DFT results

crystal	system	functional	remark	lower limit of log10 of the uptake rate on oxidised Cu over that on SiO$_2$ at 150 °C	lower limit of log10 of the uptake rate on oxidised Cu over that on SiO$_2$ at 250 °C	lower limit of log10 of the uptake rate on oxidised Cu over that on SiO$_2$ at 350 °C	upper estimate of the log10 relative uptake rate, surface-oxidized Cu versus SiO$_2$, at 150 °C	upper estimate of the log10 relative uptake rate, surface-oxidized Cu versus SiO$_2$, at 250 °C	upper estimate of the log10 relative uptake rate, surface-oxidized Cu versus SiO$_2$, at 350 °C
Cu$_2$O(100) representing native copper oxide (bridging OH density 5.6 nm⁻²) versus a-SiO$_2$ (OH density 4.1 nm⁻²)	initial uptake of (1-ethyl-1,4-cyclohexadiene)(ethylbenzene)ruthenium with no inhibitor, precursor gas at 10 Pa	transition-state theory on HSE06-D3(BJ)//r2SCAN+rVV10 (no better than guessing on published processes)	r2SCAN+rVV10 missed its lab check on sticking probabilities; first steps on ideal surfaces, not a film's selectivity; one patch of a glass that a learned potential made; the limits are for a further step that takes 1 s or no time; the reference surface relaxed to a lower form; the slab has a lower form; this approach missed its lab check on selectivity; uptake on SiO2 is rough; uptake on oxidised Cu may be too low	-17.6	-17.8	-15.5	5.1	-2.6	-1.0